Calculations on Al2 Au1 Sc3 (P4/mmm) with r2SCAN meta-GGA yield a Re ε_r at 633 nm wavelength of -2.3 and an ε″(633 nm) of 21.

With r2SCAN meta-GGA, we obtain for Ca2 Mg1 O6 Pu1 (P2_1/c) a nearest-neighbour Pu–O distance of 2.05 Å, a nearest-neighbour Mg–O distance of 2.10 Å and a nearest-neighbour Ca–O distance of 2.32 Å.

Calculations on the 121Sb Mössbauer parameters of Al5 Sb1 Sr5 (P-6m2) with r2SCAN meta-GGA yield a Sb Mössbauer isomer shift with respect to InSb of 0.83 mm/s, an eQV_zz(Sb) of 1.23 mm/s, an EFG V_zz (Sb) of -2.81 ×10²¹ V/m² and a Sb quadrupolar asymmetry parameter η_Q of 0.00.

Calculations on Ti2V4Si3C3 (C2/c) with r2SCAN meta-GGA yield an EFG V_zz (Ti) of -0.47 ×10²¹ V/m², a Ti quadrupolar asymmetry parameter η_Q of 0.46, a magnitude of the Ti quadrupole coupling constant of 2.78 MHz and a highest pure quadrupole resonance frequency of titanium of 0.583 MHz.

With r2SCAN+rVV10, we obtain for Br8 In2 Pa1 Tl1 (P2/m) an energy separation between the two highest valence bands of 0.52 eV.

Calculations on ordered Sr0.5Ca0.5Bi2 (Pm) with r2SCAN+rVV10 yield an energy width ΔE of the hyperbolic window of 0.63 eV and an avg. Im ε_inter for λ from 800 to 2500 nm of 28.

Calculations on Mn1 Mo3 (Pm-3n) with r2SCAN meta-GGA yield a largest sphere-integrated spin magnetic moment of 3.13 μ_B and an energy difference E_non-AM − E_AM between the most stable non-altermagnetic and altermagnetic orders of -46 meV per magnetic atom.

Calculations on Ge1 P3 Rb5 (Pnma) with HSE06 hybrid DFT yield a calculated bandgap of 1.46 eV.

With r2SCAN meta-GGA, we obtain for Ga1 Hf1 Rh2 (Fm-3m) a volume per atom of 15.3 Å^3/atom.

Calculations on Ca4 Ni2 Zn3 (C2/m) with r2SCAN meta-GGA yield an incompressibility of 41 GPa.

With r2SCAN meta-GGA, we obtain for Cu1 Pd4 Sn2 Sr1 (R-3m) a color coordinate L* of 79, a color coordinate a* of 1, a b* of 10 and a CIELAB chroma C* of 10.

With r2SCAN meta-GGA, we obtain for Si10 Ta1 W4 (I4/mmm) an elastic modulus c11 of 401 GPa, an elastic modulus c12 of 142 GPa, an elastic modulus c13 of 101 GPa, an elastic modulus c33 of 552 GPa, an elastic modulus c44 of 219 GPa and an elastic modulus c66 of 213 GPa.

Calculations on Sr2Au3InAl4 (P-4m2) with r2SCAN meta-GGA yield an unscreened Drude plasma energy of 5.10 eV, a smallest principal value of unscreened ħω_p of 3.64 eV, a lowest volume plasmon energy E_p of 12.30 eV, a −ε_1/ε_2 at 633 nm of 0.47, a total solar absorptance of an opaque surface of 35 % and a luminous transmittance T_lum for a 10 nm thin film of 30 %.

Calculations on Cs4SnSiSe6 (Cm) with r2SCAN+rVV10 yield a conduction-band density-of-states effective mass of 1.6 m0, an electron effective density of states (Nc) at 300 K of 5e+19 per cm³, an energy separation to the next conduction band of 0.70 eV, an effective mass of holes of 4.6 m0, a hole DOS effective mass of 4.1 m0 and an effective valence band density of states (300 K) of 2.1e+20 per cm³.

With r2SCAN meta-GGA, we obtain for ordered VW0.5Mo0.5 (F-43m) an ω_p of 7.25 eV, an rms Fermi velocity ⟨v_F²⟩^(1/2) of 5.53 ×10⁵ m/s and a λ × ρ_0 of 6.04 ×10⁻¹⁶ Ω m².

With r2SCAN meta-GGA, we obtain for Ba3PuRe2N8 (P-3m1) an EFG V_zz (Re) of -4.30 ×10²¹ V/m², a Re quadrupolar asymmetry parameter η_Q of 0.02, a magnitude of the Re quadrupole coupling constant of 202 MHz and a highest pure quadrupole resonance frequency of rhenium of 60.5 MHz.

With HSE06 hybrid DFT, we obtain for Cr2AsN (Pmmn) a calculated smallest direct band-gap energy E_g,dir of 0.24 eV.

With r2SCAN+rVV10, we obtain for BaSrBiF2 (I4mm) a Ba-5d N(E_F) per eV per Ba atom of 0.084, a Sr-4d N(E_F) per eV per Sr atom of 0.072, a Bi-6s N(E_F) per eV per Bi atom of 0.012, a Bi-6p N(E_F) per eV per Bi atom of 0.58 and a F-2p N(E_F) per eV per F atom of 0.003.

Calculations on Eu1 Os1 Rh1 Si2 (I-4m2) with r2SCAN meta-GGA yield a DOS at the Fermi level (SOC included) of 0.71 per eV per atom.

With r2SCAN meta-GGA, we obtain for hexagonal osmium diboride an enthalpy of formation of -0.22 eV/atom.

Calculations on CaCr4C4 (I4/m) with r2SCAN meta-GGA yield a local magnetic moment on Cr of 0.73 μ_B and a local magnetic moment on C of -0.12 μ_B.

Calculations on Ge1 In1 Rh2 Sr1 (P4/nmm) with r2SCAN meta-GGA yield a reflectivity (450 nm) of 52 %, a reflectivity (550 nm) of 54 %, a reflectivity (633 nm) of 60 % and a reflectivity (650 nm) of 61 %.

Calculations on La3Ga2Si3 (Cmcm) with r2SCAN meta-GGA yield a μ_0M_s of 0.030 T and a spin polarisation P(E_F) of -20 %.

With HSE06 hybrid DFT, we obtain for CsRb2Ca2F7 (I4/mmm) a calculated bandgap of 8.26 eV.